formula & symmetry & case & method & result \\
\hline
MgBe2Zn2S5 & R3m & - & DFT-HSE06 & lattice parameter along the a axis 3.699 Å; lattice parameter c 45.99 Å; density 3.048 g/cc; average nearest-neighbour interatomic distance 2.219 Å; shortest interatomic distance 2.085 Å \\
Hf2Se3 & R-3 & - & DFT-r2SCAN & lattice parameter along the a axis 6.475 Å; lattice parameter c 18.84 Å; density 8.651 g/cc; average nearest-neighbour interatomic distance 2.680 Å; average distance from Hf to its 6 nearest neighbors 2.692 Å \\
D024 Pt3Ti & P63/mmc & Hf dopant on a Pt site (site 1 of 2), 1 out of 24 & DFT-r2SCAN & lattice parameter along the a axis 5.559 Å; lattice parameter c 9.125 Å; ⟨d_NN⟩ (dopant site, 12-fold coordination) 2.815 Å; atomic volume change ΔΩ/Ω_0 1.216 % \\
Y2Ba3O6 & I4/mmm & - & DFT-r2SCAN & lattice parameter along the a axis 4.374 Å; lattice parameter c 21.47 Å; density 5.546 g/cc; average nearest-neighbour interatomic distance 2.293 Å; shortest interatomic distance 2.120 Å \\
ZnAg2Ca3 & P4/mmm & - & DFT-r2SCAN & lattice parameter along the a axis 3.688 Å; lattice parameter c 10.96 Å \\
InPt6W & P4/mmm & - & DFT-r2SCAN & lattice parameter along the a axis 3.965 Å; lattice parameter c 8.019 Å \\
scheelite-type MoBaO4 & - & Cd dopant on a Mo site, 1 out of 4 & DFT-HSE06 & lattice parameter along the a axis 5.732 Å; lattice parameter c 13.02 Å; ⟨d_NN⟩ (dopant site, 4-fold coordination) 2.152 Å; atomic volume change ΔΩ/Ω_0 5.687 % \\
Ba2HfO4 & I4/mmm & Lu substituting for Hf, 1 in 5 & DFT-r2SCAN & lattice parameter along the a axis 4.189 Å; lattice parameter c 13.42 Å; ⟨d_NN⟩ (dopant site, 6-fold coordination) 2.172 Å; atomic volume change ΔΩ/Ω_0 1.357 % \\
Ga2IrRuLa & I-4m2 & - & DFT-PBEsol & lattice parameter along the a axis 4.361 Å; lattice parameter c 9.652 Å; density 10.34 g/cc; average nearest-neighbour interatomic distance 2.619 Å; shortest interatomic distance 2.461 Å \\
TaFr2Cl6 & Fm-3m & - & DFT-r2SCAN & lattice parameter along the a axis 10.55 Å; density 4.747 g/cc; average nearest-neighbour interatomic distance 2.708 Å; shortest interatomic distance 2.414 Å \\
ordered ZnSe0.375Te0.625 & Cm & Bi dopant on a Te site (site 5 of 5), 5% Bi-doped & DFT-r2SCAN & lattice parameter along the a axis 28.64 Å; b 4.171 Å; lattice parameter c 7.314 Å; ⟨d_NN⟩ (dopant site, 4-fold coordination) 2.653 Å; atomic volume change ΔΩ/Ω_0 0.157 % \\
Pd9MnSc2 & P4/mmm & Lu dopant on a Sc site, 1 out of 4 & DFT-r2SCAN & lattice parameter along the a axis 3.969 Å; lattice parameter c 11.87 Å; ⟨d_NN⟩ (dopant site, 12-fold coordination) 2.836 Å; atomic volume change ΔΩ/Ω_0 1.020 % \\